Simulation summary

We ran r²SCAN+rVV10//rev-vdW-DF2 on Mo(C6H6)(CO)3* → Mo(CO)3* + C6H6* on NH/Mo(110) (NH precoverage = 9.1 nm⁻²) (cell cross-section 1.75 nm^2) (remark: the same calculation in rev-vdW-DF2 missed its lab check on clean surfaces' barriers; counts from the reactant's rearranged layer; the top may be too high, as its layer is in a higher form than the reactant's; only an estimate, as no saddle converged; the clean surface's value is doubtful) and found that its change in transition-state energy from the clean surface, with both energies relative to the gas is 2.72 eV.
We ran optB88-vdW//rev-vdW-DF2 on HCHO(ads) → HCO(ads) + H(ads) on chd-precovered (1.9 nm⁻²) Ru(0001) (1.59 nm² cell, chd: 1,3-cyclohexadiene) (remark: the same calculation in rev-vdW-DF2 missed its lab check on clean surfaces' barriers; the clean surface's cell may differ in width) and found that its change in transition-state energy from the clean surface, with both energies relative to the gas is -0.15 eV.
When the reaction Rh(Me-amd)(CO)2* → Rh(Me-amd)(CO)* + CO* on Rh(111) precovered with 1.9 Me-amd per nm² (1.57 nm² cell, Me-amd: N,N'-dimethylacetamidinate) is calculated with rev-vdW-DF2 (remark: this method missed its lab check on clean surfaces' barriers; it binds differently on the clean surface), the change in transition-state energy from the clean surface, with both energies relative to the gas is 0.41 eV.
We ran RPBE//rev-vdW-DF2 on HCOOH(ads) → COOH(ads) + H(ads) on Ir(111) at a Cl precoverage of 7.8 nm⁻² (cell cross-section 1.03 nm^2) (remark: the layer rearranges into a higher form than its reference, and a lower one may exist; the search may have missed a lower arrangement of the layer; it binds differently on the clean surface) and found that its change in transition-state energy from the clean surface, with both energies relative to the gas is 0.72 eV.
When the SiH2Cl–H bond-breaking step SiH3Cl* → SiH2Cl* + H* on Si-terminated CoSi2(111) with 1.8 PF3 nm⁻² preadsorbed (cell cross-section 1.12 nm^2) is calculated with rev-vdW-DF2 (remark: this method missed its lab check on clean surfaces' barriers; the saddle is mainly another motion than the bond's breaking; DFT didn't follow the whole path; the clean surface's value is doubtful), the change in transition-state energy from the clean surface, with both energies relative to the gas is 0.19 eV.
We ran r²SCAN+rVV10//rev-vdW-DF2 on the reaction Ni(dmap)2* + H* → Ni(dmap)* + Hdmap* on Ni/Si-terminated NiSi(111) precovered with 2.6 H per nm² (1.54 nm² cell, Hdmap: 1-dimethylamino-2-propanol, dmap: 1-dimethylamino-2-propoxide) (remark: the same calculation in rev-vdW-DF2 missed its lab check on clean surfaces' barriers; the barrier may be far too high, as the path may not begin at the reactant's lowest pose; the clean surface's value is doubtful; the barrier may be too low, as DFT didn't follow the whole path; the clean surface was searched harder than the layer; the clean surface's cell may differ in width) and found that its change in transition-state energy from the clean surface, with both energies relative to the gas is 0.31 eV.